* rhombohedral KNpTeSe in No. 160: r2SCAN+rVV10 mean Bader charge (K) 0.80 e, mean Bader charge (Np) 1.73 e, mean Bader charge (Te) -1.21 e, mean Bader charge (Se) -1.32 e
* tetragonal Ba$_2$ZnAl$_4$Ge$_3$ (barium zinc aluminum germanide) in No. 115: r²SCAN resistivity times mean free path along worst axis 140 ×10⁻¹⁶ Ω m²
* La2Y3Mg in P-1: r²SCAN volume 33.0 Å³ per atom
* cubic VCoSb (vanadium cobalt antimonide) in No. 216: r2SCAN+SOC spin magnetisation 0.24 T [observed: saturation moment per atom 0.06 μB (C1_b half-Heusler)]
* triclinic Y$_6$NiI$_{10}$ (yttrium nickel iodide) in No. 2: r2SCAN+rVV10 elastic constant (C45) 0.5 GPa, elastic constant (C46) -1.0 GPa, elastic constant (C56) -0.3 GPa
* Li4(OH)3Cl in P21/m: HSE calculated band gap 6.51 eV
* triclinic C$_{12}$H$_{19}$Cl$_3$O$_3$Si$_2$ in No. 2: r2SCAN+rVV10 hole mass (at 19° from b) 6.0 m_e, hole mass (at 23° from the normal to the bc plane) 7.5 m_e
* LiCeBiS4 in Imma: r2SCAN+rVV10 mean Bader charge (Li) 0.91 e, mean Bader charge (Ce) 1.97 e, mean Bader charge (Bi) 1.38 e, mean Bader charge (S) -1.07 e
* monoclinic Ni$_2$SbAs$_3$ in No. 6: r²SCAN states at the Fermi level 0.38 per eV per atom
* triclinic Ag$_2$SnAsS$_4$ in No. 1: r²SCAN calculated band gap with spin-orbit coupling 0.00 eV
* LiTlSbBr6 in P312: r2SCAN+rVV10 nearest neighbours (Sb–Br) 2.71 Å, nearest neighbours (Li–Br) 2.73 Å, nearest neighbours (Tl–Br) 3.14 Å
* Cr3Mn in P4/mmm: r²SCAN resistivity times mean free path along worst axis 22.1 ×10⁻¹⁶ Ω m², spin polarisation of current 73 %
* monoclinic Ba$_{12}$Sb$_5$P$_2$ in No. 12: r2SCAN+rVV10 states at Fermi level with spin-orbit coupling 0.18 per eV per atom
* trigonal LaCuSe$_2$ (lanthanum copper selenide) in No. 156: r2SCAN+rVV10 mean Bader charge (La) 1.77 e, mean Bader charge (Cu) 0.38 e, mean Bader charge (Se) -1.07 e
* trigonal Rb$_3$NaHg$_2$H$_8$ (rubidium sodium mercury hydride) in No. 164: r2SCAN shifted to the HSE06 gap refractive index at long wavelengths 1.82, electronic permittivity 3.30, refractive index at 589 nm 1.88, birefringence at long wavelengths 0.001, birefringence at 589 nm 0.004, Abbe number 19
* trigonal BiRu$_2$O$_6$ (bismuth ruthenium oxide) in No. 162: r²SCAN elastic constant (C11) 257 GPa, elastic constant (C12) 121 GPa, elastic constant (C13) 111 GPa, elastic constant (C33) 156 GPa, elastic constant (C44) 77.4 GPa, elastic constant (C15) 11.7 GPa